DFT results

According to r²SCAN with HSE06 band edges, a crystalline Ni<sub>3</sub>Ru/amorphous Al<sub>2</sub>O<sub>3</sub> stack, interfacial oxygen 4.5 nm⁻² (remark: a learned potential made the glass; doubtful) has a Schottky barrier Φ<sub>p</sub> of 2.745 eV.